Calculated properties

Crystal & Symmetry & System & expt. & Functional & Remark & Result \\
\hline
Li3Nd2(BO3)3 & P21/c & (100) surface & - & r2SCAN meta-GGA & 4f levels left out & ionization potential 5.1 eV \\
Bi$_{4}$O$_{7}$ & P-1 & (110) surface plane & - & r2SCAN+rVV10 & - & semilocal electron affinity 3.20 eV; semilocal ionisation energy 4.89 eV \\
C$_{5}$H$_{3}$NI$_{2}$ & Fmm2 & - & - & HSE06 hybrid DFT & - & computed least direct gap 4.39 eV; computed band gap with spin-orbit coupling 3.84 eV \\
Sc$_{2}$AgSe & Cmcm & compare: mixture & - & BEEF-vdW against the same mixture relaxed again & - & energy in BEEF-vdW above the mixture of its competing phases 53 meV per atom \\
Ca$_{3}$Si$_{4}$ & Immm & - & - & r2SCAN meta-GGA & - & shear modulus 42 GPa; Young's modulus 102 GPa \\
CsHg(NO$_{3}$)Cl$_{2}$ & P6$_{3}$/mmc & (10-12) surface plane & - & HSE06, with the vacuum from r2SCAN+rVV10 & - & ionisation energy by HSE06 8.05 eV; electron affinity by HSE06 at the most stable face 3.04 eV \\
TbBiTe$_{3}$ & R3m & element: Te, face: (0 0 1) & - & r2SCAN+D4 & - & energy of a vacancy of Te in a face 1.97 eV \\
Zr$_{5}$CuIn$_{3}$ & P-62m & (0001) surface plane & - & DFT (PBEsol) & - & surface energy 1.7 J/m² \\
KPbIO6 & P312 & - & - & an optimally tuned hybrid (PBE-based) & - & tuned share of exact exchange at short range 23.8 %; spread of the Wannier function that it's tuned on 2.73 Å² \\
Ag$_{8}$Cd$_{15}$Ga$_{8}$GeS$_{32}$ & P1 & - & - & r2SCANh & - & volume 23 Å³ per atom \\
wadsleyite (magnesium orthosilicate) & - & - & Mg2SiO4 (forsterite, Pnma): optical gap 7.5 eV (single crystal, onset of absorption, possibly excitonic, band gap may be higher, optical transmission) & HSE06 hybrid DFT & - & computed least direct gap 6.67 eV \\
La4PdO8 & Cmmm & (131) surface & - & r2SCAN+U+rVV10 & - & surface energy 1.0 J/m² \\
TbCuTe$_{2}$ & P3m1 & (10-12) surface plane & - & r2SCAN+rVV10 & a learned potential puts a cut that couldn't be used 0.11 J/m² lower; 4f levels left out & semilocal electron affinity 4.00 eV; semilocal ionisation energy 4.74 eV \\
TlScS2 & P63/mmc & - & - & r2SCANh & - & formation energy -1.6 eV per atom \\
Cu$_{8}$Hg$_{4}$TcSi$_{3}$Te$_{8}$Se$_{8}$ & C2 & - & - & r2SCAN+rVV10 & - & shear modulus 23 GPa; Young's modulus 61 GPa \\
MnRh$_{4}$In$_{3}$ & P4/mmm & (111) surface plane & - & r2SCAN+rVV10 & - & surface energy 2.1 J/m² \\
corundum-type Mg4Ta2O9 & P-3c1 & - & - & G0W0@r2SCAN, before the exciton & - & computed band gap by G0W0, before the exciton 6.94 eV \\
kagome iron monostannide & P6/mmm & - & - & r2SCAN meta-GGA & - & shear modulus 52 GPa; Young's modulus 133 GPa \\
Ti$_{10}$O$_{13}$ & C2/m & (010) surface plane & - & DFT (PBEsol) & - & surface energy 1.0 J/m² \\
pyrochlore Ca$_{2}$Ru$_{2}$O$_{7}$ & - & - & - & r2SCAN meta-GGA & - & gain of a non-collinear order over the lowest collinear one 0.0 meV per magnetic atom; gain of a non-collinear order with the crystal held 0.0 meV per magnetic atom; gain of a non-coplanar order over the lowest flat or collinear one 0.0 meV per magnetic atom; gain of the lowest order found, collinear or not, over the try's own 0.0 meV per magnetic atom; net moment per magnetic atom with spins free to turn 0.00 μB; magnetisation with spins free to turn 0.00 T \\
Ti$_{6}$C$_{5}$ & C2/m & (10-1) surface plane & - & r2SCAN meta-GGA & - & surface energy 2.0 J/m² \\
SrNiF$_{6}$ & R-3m & - & - & r2SCAN+U & - & density 4.48 g/cm³; energy above competing phases -94 meV/atom \\
Tb$_{3}$InS & Pnma & - & - & r2SCAN+rVV10 & - & bulk modulus 69 GPa \\
MgZn2P2 & P-3m1 & - & - & r2SCAN+rVV10 & - & volume 17 Å³ per atom \\